At the DFT-PBE level, substitutional Sc on the Hf site (Sc_Hf) in Hf1 Li2 O6 W1 [R3, no. 146] (1 of 4 replaced) (remark: doubtful) shows a net spin magnetization integrated over the cell of 0.999 μ_B. At the DFT-PBEsol level, a neutral Mg vacancy (V_Mg) (site 3 of 4) in Mg1 S1 [P6_3mc, no. 186] (64-atom supercell) shows a net spin magnetization integrated over the cell of 2 μ_B and a highest spin moment of any atom of 0.381 μ_B. According to DFT-r2SCAN, substitutional Cl on the Se site (Cl_Se) in Se2 V1 [P-3m1, no. 164] (+1.5% (0001) epitaxial strain, dopant fraction 1/16) (remark: doubtful) has a net spin magnetization integrated over the cell of 0.883 μ_B. According to mBJ, substitutional Se on the As site (Se_As) in zinc-blende AlAs [F-43m, no. 216] (1 of 16 replaced) (remark: doubtful) has a net spin magnetization integrated over the cell of 0.008 μ_B and a highest spin moment of any atom of 0.000 μ_B. According to vdW-DF-C09, substitutional W on the Ta site (W_Ta) (site 2 of 2) in Ni1 O8 Ta2 Ti1 [Imm2, no. 44] (1 of 6 replaced) has a net spin magnetization integrated over the cell of 5 μ_B and a highest spin moment of any atom of 1.394 μ_B. According to DFT-PBE, a neutral Si vacancy (V_Si) in B20 CoSi (32-atom supercell) (remark: doubtful: the moment doesn't fit the electron count, so bands are partly filled on this k-mesh) has a net spin magnetization integrated over the cell of 3.554 μ_B and a highest spin moment of any atom of 0.356 μ_B. At the DFT-PBEsol level, C substituting for N (next to 4 Ga) in InGa2N3 [I-4m2] (under +2% of biaxial strain in the (001) plane (on the ordered crystal's own axes), 6.67% C) (remark: doubtful: the moment doesn't fit the electron count, so bands are partly filled on this k-mesh) shows a net spin magnetization integrated over the cell of 0.716 μ_B and a highest spin moment of any atom of 0.152 μ_B. According to r²SCAN+rVV10, Bi substituting for S (site 3 of 3) in Hf2TiS3Se3 [P3m1] (1 in 12) (remark: doubtful: the moment doesn't fit the electron count, so bands are partly filled on this k-mesh) has a net spin magnetization integrated over the cell of 0.556 μ_B and a highest spin moment of any atom of 0.147 μ_B. According to DFT-PBE, the neutral O self-interstitial (O_i) in Ni1 O1 [R-3m, no. 166] (28-atom supercell) has a net spin magnetization integrated over the cell of 0.001 μ_B and a highest spin moment of any atom of 1.316 μ_B. At the DFT-PBE level, Al substituting for Si in GeSiO4 [Cc] (16.7% Al) shows a net spin magnetization integrated over the cell of 1 μ_B and a highest spin moment of any atom of 0.219 μ_B. At the revTPSS level, a neutral Mg vacancy (V_Mg) (site 3 of 3) in Mg5 O7 Zn2 [C2/m, no. 12] (42-atom supercell) (remark: doubtful) shows a net spin magnetization integrated over the cell of 2 μ_B. According to DFT-PBE, substitutional N on the O site (N_O) (site 2 of 3) in Mg1 O3 Zn2 [Cmc2_1, no. 36] (doped with 16.7% nitrogen) (remark: doubtful: the moment doesn't fit the electron count, so bands are partly filled on this k-mesh) has a net spin magnetization integrated over the cell of 0.714 μ_B and a highest spin moment of any atom of 0.336 μ_B.